{"formula": "BaTi4O9", "sg": "Pmmn", "case": "Mn on Ti's site, site 4e at 0.25 0.63 0.25", "xc": "r2SCAN with HSE06 band edges", "remark": "further charges may be stable", "trap level Et − Ev (1+/0) [eV]": 0.91}
{"formula": "monoclinic lithium hafnate (Li2HfO3)", "sg": "C2/c, #15", "case": "substitutional Nb impurity at the Hf site (Nb(Hf)), at the defect's most favorable μ limit", "xc": "r2SCAN with HSE06 band edges", "formation energy for EF in the middle of the band gap [eV]": -0.44}